Computed values

| Compound | Space group | Case | Theory | Remark | Result |
|---|---|---|---|---|---|
| Ba2LaTaO6 | R-3 | Cs substituting for Ba, 25% Cs | DFT (LDA) | - | net spin moment of the cell 0.996 μB; largest spin moment on one atom 0.105 μB |
| Ba₄SeTe₃ | No. 65 | V_Te⁰ (site 2 of 2), 32-atom host supercell | DD-r²SCANH | - | net spin moment of the cell 2 μB; largest spin moment on one atom 0.047 μB |
| Y₃PO₃ | No. 2 | F_O (site 3 of 3), 1 in every 12 substituted | DFT-r2SCAN | - | net spin moment of the cell 1 μB; largest spin moment on one atom 0.120 μB |
| thortveitite-type Sc2Ge2O7 | C2/m | In substituting for Ge, 1 in 6 | DFT-PBEsol | - | net spin moment of the cell 1 μB; largest spin moment on one atom 0.204 μB |
| MgTi2O4 | Fd-3m | Mn substituting for Ti, 6.25% Mn | vdW-DF2 | - | net spin moment of the cell 13.52 μB; largest spin moment on one atom 4.249 μB |
| CuIn₃As₂Te₂ | No. 115 | Mn_Cu, 1 in every 4 substituted | DFT (LDA) | doubtful: the moment doesn't fit the electron count, so bands are partly filled on this k-mesh | net spin moment of the cell 4.75 μB; largest spin moment on one atom 4.576 μB |
| tantalum pentoxide (Ta₂O₅) | No. 65 | Sn_Ta, with 25% tin | LAK | - | net spin moment of the cell 1 μB; largest spin moment on one atom 0.149 μB |
| K₂NaGaI₄ | No. 10 | Se_I (next to 2 Ga, 3 K and 1 Na), with 6.25% selenium | DFT-r2SCAN | - | net spin moment of the cell 1 μB |
| ilmenite nickel titanate | - | La_Ti, 1 in every 8 substituted | r²SCAN+rVV10 | not the ground state | net spin moment of the cell 15 μB; largest spin moment on one atom 1.645 μB |
| SrCrF₅ | No. 15 | Fᵢ⁰, 28-atom host supercell | DFT-PBEsol | - | net spin moment of the cell 11 μB; largest spin moment on one atom 2.386 μB |
| tetragonal lanthanum vanadate | No. 141 | Ce_V, 1 in every 6 substituted | DFT-PBEsol | doubtful | net spin moment of the cell 0.778 μB; largest spin moment on one atom 0.142 μB |
| InGa4NAs4 | R3m | Cd substituting for Ga (site 1 of 4), 1 in 16 | r²SCAN+D3(BJ)-ATM | doubtful | net spin moment of the cell 0.419 μB; largest spin moment on one atom 0.043 μB |
| Ga₈Se₅S₃ | No. 156 | Zn_Ga (site 2 of 8), 1 in every 24 substituted | DFT (LDA) | doubtful | net spin moment of the cell 0.117 μB; largest spin moment on one atom 0.027 μB |
| beta′-molybdenum trioxide | No. 14 | La_Mo (site 2 of 2), 1 in every 8 substituted | HLE17 | - | net spin moment of the cell 2.999 μB; largest spin moment on one atom 0.782 μB |
| In₂AlN₃ | No. 146 | V_Al⁰ (site 1 of 2), 24-atom host supercell | HLE16 | - | net spin moment of the cell 3.004 μB; largest spin moment on one atom 0.717 μB |
| germanium diiodide (GeI₂) | No. 166 | Iᵢ⁰, 36-atom host supercell | rVV10 | doubtful | net spin moment of the cell 0.108 μB; largest spin moment on one atom 0.043 μB |